Computed values

Calculations on BaCu$_3$Ga$_2$ in Cmcm with r2SCAN meta-GGA yield an avg. Bader vol. (Ba) of 26.3 Å^3, an avg. Bader vol. (Cu) of 16.9 Å^3 and an avg. Bader vol. (Ga) of 16.7 Å^3.
With r2SCAN meta-GGA, we obtain for CuF$_5$Sr in C2/c an avg. Bader vol. (Sr) of 16.8 Å^3, an avg. Bader vol. (Cu) of 7.0 Å^3 and an avg. Bader vol. (F) of 16.2 Å^3.
With r2SCAN meta-GGA, we obtain for NSr in C2/m an avg. Bader vol. (Sr) of 22.1 Å^3 and an avg. Bader vol. (N) of 20.6 Å^3.
With r2SCAN meta-GGA, we obtain for Ca$_3$Ni$_4$Zn$_4$ in I$\bar{4}$3m an avg. Bader vol. (Ca) of 14.7 Å^3, an avg. Bader vol. (Ni) of 16.6 Å^3 and an avg. Bader vol. (Zn) of 21.6 Å^3.
With r2SCAN+rVV10, we obtain for Cs6AuH5 in C2/m an avg. Bader vol. (Cs) of 42.0 Å^3, an avg. Bader vol. (Au) of 47.1 Å^3 and an avg. Bader vol. (H) of 20.9 Å^3.
With r2SCAN+U, we obtain for brannerite-type O$_6$PuTi$_2$ an avg. Bader vol. (Pu) of 15.8 Å^3, an avg. Bader vol. (Ti) of 6.9 Å^3 and an avg. Bader vol. (O) of 13.7 Å^3.
Calculations on SbSc$_4$SnTe$_2$ in P2/m with r2SCAN+rVV10 yield an avg. Bader vol. (Sc) of 12.4 Å^3, an avg. Bader vol. (Sn) of 37.8 Å^3, an avg. Bader vol. (Sb) of 38.1 Å^3 and an avg. Bader vol. (Te) of 38.4 Å^3.
Calculations on CrHfSe$_4$Tl in P2/m with r2SCAN+rVV10 yield an avg. Bader vol. (Tl) of 32.3 Å^3, an avg. Bader vol. (Cr) of 10.8 Å^3, an avg. Bader vol. (Hf) of 13.0 Å^3 and an avg. Bader vol. (Se) of 31.4 Å^3.
With r2SCAN meta-GGA, we obtain for CdNiTh in Cmcm an avg. Bader vol. (Th) of 23.5 Å^3, an avg. Bader vol. (Ni) of 17.1 Å^3 and an avg. Bader vol. (Cd) of 24.7 Å^3.
Calculations on IO3 in P-1 with r2SCAN+rVV10 yield an avg. Bader vol. (I) of 11.9 Å^3 and an avg. Bader vol. (O) of 13.8 Å^3.
With r2SCAN+U, we obtain for CaCrLaMoO$_6$ in Pc an avg. Bader vol. (Ca) of 11.6 Å^3, an avg. Bader vol. (La) of 17.2 Å^3, an avg. Bader vol. (Cr) of 7.5 Å^3, an avg. Bader vol. (Mo) of 10.2 Å^3 and an avg. Bader vol. (O) of 12.2 Å^3.
Calculations on InPSc$_3$ in Pm$\bar{3}$m with r2SCAN meta-GGA yield an avg. Bader vol. (Sc) of 13.6 Å^3, an avg. Bader vol. (In) of 46.6 Å^3 and an avg. Bader vol. (P) of 29.1 Å^3.
Calculations on CsTmMgS3 in Cmcm with r2SCAN+rVV10 yield an avg. Bader vol. (Cs) of 37.4 Å^3, an avg. Bader vol. (Tm) of 14.5 Å^3, an avg. Bader vol. (Mg) of 5.8 Å^3 and an avg. Bader vol. (S) of 35.2 Å^3.
Calculations on Sr3Al2O6 in I4/mmm with r2SCAN meta-GGA yield an avg. Bader vol. (Sr) of 15.6 Å^3, an avg. Bader vol. (Al) of 3.7 Å^3 and an avg. Bader vol. (O) of 14.6 Å^3.
Calculations on CaLaPdZn in Amm2 with r2SCAN meta-GGA yield an avg. Bader vol. (Ca) of 15.8 Å^3, an avg. Bader vol. (La) of 26.2 Å^3, an avg. Bader vol. (Pd) of 31.9 Å^3 and an avg. Bader vol. (Zn) of 29.1 Å^3.
Calculations on RuSi in C2/m with r2SCAN meta-GGA yield an avg. Bader vol. (Ru) of 15.3 Å^3 and an avg. Bader vol. (Si) of 10.1 Å^3.
With r2SCAN meta-GGA, we obtain for B$_4$Cr$_3$Mo in Imm2 an avg. Bader vol. (Mo) of 12.2 Å^3, an avg. Bader vol. (Cr) of 8.9 Å^3 and an avg. Bader vol. (B) of 8.1 Å^3.
With r2SCAN meta-GGA, we obtain for Pt$_3$RhSb$_4$ in P2/m an avg. Bader vol. (Rh) of 18.0 Å^3, an avg. Bader vol. (Pt) of 21.0 Å^3 and an avg. Bader vol. (Sb) of 20.6 Å^3.
Calculations on CPdV$_2$ in P6$_3$/mmc with r2SCAN meta-GGA yield an avg. Bader vol. (V) of 9.0 Å^3, an avg. Bader vol. (Pd) of 18.5 Å^3 and an avg. Bader vol. (C) of 10.3 Å^3.
With r2SCAN meta-GGA, we obtain for Rb2LiVO4 in Cmc21 an avg. Bader vol. (Rb) of 25.7 Å^3, an avg. Bader vol. (Li) of 3.0 Å^3, an avg. Bader vol. (V) of 7.5 Å^3 and an avg. Bader vol. (O) of 18.2 Å^3.
With r2SCAN+rVV10, we obtain for C$_4$H$_4$O$_2$N$_2$ in P2$_1$/c an avg. Bader vol. (C) of 9.8 Å^3, an avg. Bader vol. (H) of 4.9 Å^3, an avg. Bader vol. (O) of 16.8 Å^3 and an avg. Bader vol. (N) of 8.8 Å^3.
Calculations on Mn$_2$Pt$_3$Rh$_3$ in Pmmm with r2SCAN meta-GGA yield an avg. Bader vol. (Mn) of 9.6 Å^3, an avg. Bader vol. (Rh) of 14.8 Å^3 and an avg. Bader vol. (Pt) of 17.0 Å^3.
With r2SCAN meta-GGA, we obtain for BeCo$_2$Ge in Fm$\bar{3}$m an avg. Bader vol. (Co) of 12.9 Å^3, an avg. Bader vol. (Be) of 2.2 Å^3 and an avg. Bader vol. (Ge) of 12.5 Å^3.
Calculations on SrSb3Se6 in P21/m with r2SCAN+rVV10 yield an avg. Bader vol. (Sr) of 18.8 Å^3, an avg. Bader vol. (Sb) of 22.5 Å^3 and an avg. Bader vol. (Se) of 32.3 Å^3.